Simulation summary

Mg2Rh5CoB2 [P4/mbm], neutral Mg vacancy, 40-atom cell, from the pure elements by MACE-MPA-0 (machine-learned potential) => ΔE_f 2.78 eV
ordered Cd0.5Zn0.5S [Cm], (010) face, 3.9 Å thick by HSE06 hybrid DFT => surface energy 0.33 J m-2
ZnIn2Se3S [Cm] by HSE06 hybrid DFT => hole effective mass (harmonic mean over directions) 0.388 m0, ΔH_mix relative to ZnIn2Se4 (P-42m) and ZnIn2S4 (P-42m) 2.829 meV per atom
L12 VCo3, Au_Co defect, site fraction 1/24 by r²SCAN+rVV10 => substitution energy E_sub 0.95 eV
Zr5ScNbRh5 [P1], widely separated impurity pair by r²SCAN+SOC => electronic density of states near the Fermi level (within about 0.4 eV) 0.669 states/eV per atom
Hf2Pt9Sb [P4/mmm], Zr substituting for Hf, 1 in 4 by r²SCAN+D3(BJ)-ATM => electronic density of states near the Fermi level (within about 0.4 eV) 0.369 states/eV per atom
Ti5NbAl6 [Immm], Zn_Al defect (next to 4 Al, 2 Nb and 6 Ti), site fraction 1/18 by r2SCAN meta-GGA => a-axis lattice constant 3.968 Å, lattice constant b 8.159 Å, lattice parameter c 11.92 Å, ⟨d_NN⟩ (dopant site, 12-fold coordination) 2.837 Å, relative change in volume per atom -0.305 %
ordered CdS0.875Se0.125 [Pmm2], Va_Cd⁰ defect (site 5 of 6), 32-atom cell, μ_i = μ_i(pure element) by HSE06 hybrid DFT (remark: doubtful: it includes the strain energy of another functional's geometry) => ΔE_f 4.83 eV
MnNiS4 [C2/m], two-dimensional crystal, 2L by HSE06 hybrid DFT => net magnetic moment μ 0.50 μB per atom
Li6AsSb [P-6m2], (11-20) surface, 6.7 Å film by mBEEF => ionization potential (IP) 4.41 eV
BaAu6Si8 [R-3], Ne_i⁰ defect, 30-atom cell, μ_i = μ_i(pure element) by TM (remark: doubtful: it includes the strain energy of another functional's geometry) => ΔE_f 2.41 eV
Ba2PbSrO4 [Cmmm] by r2SCAN meta-GGA (remark: doubtful) => hole effective mass (harmonic mean over directions) 0.857 m0